Calculated properties

Our DFT code (PBE, 216 sites) predicts that NV⁻ in 3C-SiC with side Sn and back Ge at (+0.9, +2, −1.6)% strain has a D of 940.5 MHz, an E of 19.3 MHz, an isotropic ¹³C HFCC at C1 of 95.4 MHz and a ¹³C anisotropic hyperfine parameter b (C1 site) of 19.7 MHz.

VASP (PBE) gives the negatively charged NV center in diamond at a strain of (+2%, −2%, 0%) a D of 2944 MHz, an isotropic ¹³C HFCC at C1 of 86.1 MHz and a ¹³C anisotropic hyperfine parameter b (C1 site) of 26.9 MHz.